Calculated properties

Calculations on Al(C2H5)2(EtCp) adsorbed on Al/Co-terminated CoAl(110) with detailed balance with unit sticking on rev-vdW-DF2 (remark: this method missed its lab check on binding energies) yield a log10 of the thermal desorption rate constant k_des in s⁻¹ at 200 °C of -11.5, a log10 of the thermal desorption rate constant k_des in s⁻¹ at 300 °C of -5.8 and a log10 of the thermal desorption rate constant k_des in s⁻¹ at 400 °C of -1.8. Calculations on the reaction Rh(CH3CH(CH2)CH3)(PF3)2* → Rh(PF3)2* + CH3CH(CH2)CH3* on Al/Rh-terminated RhAl(110) with rev-vdW-DF2 (remark: this method puts whole depositions too far uphill) yield a ΔE of reaction with adsorbates at infinite separation of -0.44 eV. With transition-state theory with Eckart tunneling on r²SCAN-D4//ωB97X-D3(BJ), we obtain for the abstraction MoO2I2(g) + H(g) → MoO2I(g) + HI(g) (remark: not checked against measurements; in ωB97M-V at 300 °C it's limited by collisions, so only an upper bound; part of the path wasn't followed, so the barrier may be higher; a far lower saddle may exist; overstated, as the saddle lies below the reactants) a log10 k_HPL at 100 °C (k in cm³/molecule/s) of -8.7, a log10 k_HPL at 200 °C (k in cm³/molecule/s) of -8.6, a log10 k_HPL at 300 °C (k in cm³/molecule/s) of -8.6 and a log10 k_HPL at 400 °C (k in cm³/molecule/s) of -8.5. With scalar-relativistic CCSD(T), we obtain for an isolated neutral Be–Zn atom pair (lowest-energy electronic solution found, vs. two non-interacting atoms) (remark: not checked against measurements) a V(r = 0.8 Å) of 56.13 eV, a V(r = 0.9 Å) of 36.54 eV, a V(r = 1 Å) of 25.01 eV, a V(r = 1.1 Å) of 17.76 eV, a V(r = 1.2 Å) of 12.76 eV and a V(r = 1.3 Å) of 9.274 eV. Calculations on the hydrogen–oxygen complex (H_i–O_i) in ZnGaInO4 [P2/m] (Ga and Zn ordered in rows, charge 0, spin 1/2, about C1 symmetry, nucleus: Zn with 5 O at 1.96 to 2.05 Å, 2.05 Å from the atom with the most spin) with PBEsol on HSE06 geometries (remark: this charge is never the stable one) yield a C_Q(⁶⁷Zn) of -16.0 MHz and a site spin magnetisation (Voronoi-cell integration) of 0.008 electrons. With PBE0-D3(BJ) on r²SCAN+rVV10 geometries, we obtain for one N2 molecule in FSG (SiOF) with 7 at.% F (modeled as Si36F8O68) (lowest-energy site in one cell, centered 3.11 Å from the nearest atom of the pristine glass, shortest contact N–F 3.07 Å) (remark: not checked against measurements; the glass is a bond-switching model) a dissolution energy (referenced to the free gas, negative if favorable) of -0.28 eV. With LAK on r²SCAN geometries, we obtain for an O atom (bonded to 2 In, 1 Ga and 1 Zn; 2.67 Å from the defect) at an O vacancy holding one H (charge -1; as H on metal; the missing O was bonded to 2 Ga and 1 Zn; nearest metals Zn at 1.7 Å, Ga at 1.8 Å, Ga at 2.6 Å, Zn at 2.9 Å and In at 3.2 Å) in amorphous InGaZnO_x (In/Ga/Zn molar ratio 2/1/2) (remark: such values missed their lab check; a learned potential made the glass; it may ionize in a larger cell; metals trap two of the electrons, and in HSE06 such forms are almost never as stable as charge +1; includes a lasting rearrangement of the glass) a nuclear quadrupole coupling constant C_Q of ¹⁷O of 2.45 MHz. With hybrid DFT (HSE06), we obtain for carbon at an interstitial site (C_i) in Ge4Se3S [P-1] (ordered phase of the alloy) (remark: a lower state may be missing; this method missed its lab check) a (2-/0) defect level above the top of the valence band of 0.53 eV and a (2-/0) defect level below the bottom of the conduction band of 0.94 eV. Calculations on CH2CCHCCH2 adsorbed on NiSi(111) exposing both Ni and Si atoms with rev-vdW-DF2 yield a net Bader charge of the adsorbate of -2.92 e, a work function change upon adsorption at one adsorbate per 1.16 nm² of -0.60 eV and a highest adsorbate normal-mode frequency (harmonic approximation) of 2984 cm^-1. With DFT (PBEsol), we obtain for wurtzite GaN doped with 33.3% Sc on the cation sites ((0001) epitaxial film, 0% biaxial strain, alloy modeled by one Ga32Sc16N48 SQS) (remark: the same calculation in HSE06 missed its lab check) a computed electronic band gap (counting any defect levels) of 2.49 eV. Calculations on CCO(a) → C2(a) + O(a) on the Mo(110) facet with harmonic transition-state theory on RPBE//rev-vdW-DF2 yield a log10 k_f(200 °C) in s⁻¹ of 5.4, a log10 k_f(300 °C) in s⁻¹ of 6.7, a log10 k_f(400 °C) in s⁻¹ of 7.6 and a common logarithm of the rate constant of the back reaction in s⁻¹ per site, at 300 °C and unit coverages of -10.2. Calculations on the band of the bend of CH bonded to two C and Hf (mixed with the C-C stretch of CH bonded to two C and Hf; the highest in wavenumber of 6 such; 2 modes per cell) at the reacting site after the step O-H* + O-Hf(C5H5)(NMe2)2* → (O)2Hf(C5H5)(NMe2)* + HNMe2 (earlier: HfCp(NMe2)3 binds at O-H and loses NMe2 as HNMe2) on amorphous SiO2 with a surface OH density of 4.1 nm⁻² (1.5 nm² surface cell) with r²SCAN+rVV10 (remark: such values missed their lab check in r2SCAN+rVV10; one small patch, and a learned potential made the glass; the product may have lower forms) yield an intensity-weighted band center in the harmonic approximation of 1465 cm^-1 and a harmonic band position after H → D exchange of 1350 cm^-1. With RPBE on rescaled rev-vdW-DF2 geometries, we obtain for outward hopping of C atoms at the CoSi2(110) surface with Co/Si termination (carbon at 1.2 atoms/nm², resurfacing from the most favorable site at most 2.15 Å deep to the most favorable surface site) (remark: not checked against measurements; a lower route may have been missed) an overall activation barrier E_a (not ZPE-corrected) of 0.28 eV. With DFT (PBEsol), we obtain for interstitial C at the 1/2⟨111⟩ screw dislocation in Ta [Im-3m] (Burgers vector 1/2⟨111⟩, line along ⟨111⟩, one defect per 8.5 Å of line) a nearest-neighbor distance of C at the dislocation core of 2.08 Å, a net charge of C at the dislocation core from Löwdin population analysis of -0.66 e, a distance of the lowest-energy site from the dislocation core centre of 3.7 Å and a Voronoi excess volume of its most favourable core site before segregation of 1.2 %. Calculations on InMe3 adsorbed on amorphous Si2N2O with 1.7 NH2, 3.4 OH and 3.4 NH per nm² (0.85 intact molecules per nm²) with HSE06-D3//r²SCAN+rVV10 (remark: not checked against measurements; one small patch, and a learned potential made the glass; the surface is metastable, as it has a lower form) yield an adsorption energy (negative if bound) of -1.07 eV. With rev-vdW-DF2//r²SCAN+rVV10, we obtain for the reaction Mg* + 2 Cl* + CH3OH(g) → Mg vacancy + MgCl(OCH3)(g) + HCl(g) at a top Mg atom (originally bonded to 5 Cl) on (10-14) facet of MgCl2 (1.56 nm² supercell) (remark: r2SCAN+rVV10 missed its lab check on which materials etch) a ΔE_overall per atom removed of 3.85 eV. Calculations on the fluorine–fluorine complex (F_i–F_i) in 4H-SiC [P6_3mc] (4H polytype, charge 0, C1 symmetry, atom: the defect's F nearest to C, with 1 C and 1 Si as neighbours) with DFT (r2SCAN) yield an Einstein wavenumber ν̃_E in the stiffest direction with the remaining atoms held fixed of 691 cm^-1, a ν̃_E (intermediate-stiffness axis, all other atoms fixed) of 505 cm^-1 and a lowest principal Einstein frequency of the atom with the rest of the lattice held fixed of 183 cm^-1. With PBEsol (partly with r²SCAN force constants) + T-matrix and Boltzmann transport, we obtain for a carbon substitutional on arsenic (C_As) in ZB GaAs ([defect] = 1×10²⁰ cm⁻³, q = -1, ignoring scattering from mobile carriers) (remark: the same calculation in r2SCAN missed its lab check on dopants that give free carriers; the defect's scattering is probably a little low) a mode-averaged phonon-defect scattering rate at 0.5 THz with only the interatomic force constants (IFCs) perturbed of 0.0052 ns⁻¹, a mode-averaged phonon-defect scattering rate at 1 THz with only the interatomic force constants (IFCs) perturbed of 0.16 ns⁻¹, a mode-averaged phonon-defect scattering rate at 1.5 THz with only the interatomic force constants (IFCs) perturbed of 2.3 ns⁻¹, a mode-averaged phonon-defect scattering rate at 2 THz with only the interatomic force constants (IFCs) perturbed of 19 ns⁻¹, a mode-averaged phonon-defect scattering rate at 3 THz with only the interatomic force constants (IFCs) perturbed of 72 ns⁻¹ and a mode-averaged phonon-defect scattering rate at 4 THz with only the interatomic force constants (IFCs) perturbed of 4.9 ns⁻¹. Calculations on N_i diffusion in Zr [P6_3/mmc] (along the axis of easiest diffusion, little anisotropy) with PBEsol + harmonic transition-state theory on rescaled r²SCAN geometries and vibrations (remark: the same calculation in r2SCAN missed its lab check on diffusivities) yield a log10 of the diffusion coefficient in m²/s at 100 °C of -39.2, a log10 of the diffusion coefficient in m²/s at 400 °C of -24.4, a log10 of the diffusion coefficient in m²/s at 800 °C of -17.5, an effective activation energy of diffusivity, −k_B d(ln D)/d(1/T), at 400 °C of 2.46 eV and a log10 of the diffusion pre-exponential factor D_0 (m²/s) at 400 °C of -6.0. Calculations on the 4H polytype of SiC (P6₃mc) with arsenic substituted for 2.78% of its silicon atoms (1.3×10²¹ dopants per cm³) (dopants: neutral and periodic, site: quasi-cubic, neighbors: 4 C, lattice: undoped r2SCAN, site symmetry: 3m, SOC: off) with HSE06 on r²SCAN geometries (remark: this method missed its lab check; another form is close in energy, and other methods may prefer it) yield a free-carrier optical mass for light polarised along c (rigid-band host, equal electron concentration) of 0.695 m0 and an optical effective mass normal to c of the undoped host at the same electron density in the rigid-band approximation of 0.365 m0. Calculations on the gas-phase dissociation RuI2(CO) → RuI(CO) + I with ωB97M-V//ωB97X-D3(BJ) (remark: not checked against measurements; a ground state's spin is unsure) yield a bond dissociation energy at 0 K of 2.28 eV. With r²SCAN+rVV10 on rev-vdW-DF2 geometries, we obtain for isolated Pt atom on defective free-standing ML 1H-TaS2 (one V_S, upper S sublayer) (remark: not checked against measurements; from below, a trap on the path costs more to leave; noisy, as this method makes the sheet falsely magnetic) a penetration barrier from above, relative to the landing site of 3.07 eV and a penetration barrier from below, relative to the landing site of 1.41 eV. Calculations on gaseous GeH2Me (name: dihydrido(methyl)germanium) with ωB97X-D3(BJ) yield a centre-to-ligand Ge–H distance of 1.544 Å, a distance between the germanium and carbon atoms of 1.959 Å, a bond angle ∠(C–Ge–H) of 111 ° and a hydrogen–germanium–hydrogen angle of 109 °. With LAK on r²SCAN geometries, we obtain for an In atom (bonded to 5 O at 2.02 to 2.40 Å) in amorphous InGaZnO_x (In/Ga/Zn molar ratio 2/1/1) (pristine structure from quench run 7) (remark: such values missed their lab check, which had only other elements; a learned potential made the glass) a ¹¹⁵In quadrupolar coupling constant C_Q of -342 MHz.